First-principles data

the aqueous half-reaction [WO2F(OH)(H2O)2] + H⁺ + e⁻ ⇌ [WOF(OH)2(H2O)2] was studied in r²SCAN-D4/SMD//B3LYP-D4 with 12 explicit outer waters (remark: the method's mean absolute error on like measurements is 0.30 V), where its standard reduction potential vs. SHE equals -0.64 V.